DFT results

Ga2B2N3Sb (R3m); r2SCAN; formation energy -0.05 eV/atom
tetragonal niobyl phosphate (P4/nmm); r2SCAN+rVV10; formation energy -2.73 eV/atom
tetragonal hafnium monosulfide (I41md); r2SCAN; formation energy -1.68 eV/atom
hexagonal CaNi3Al2 (P6/mmm); HSE06; formation energy -0.50 eV/atom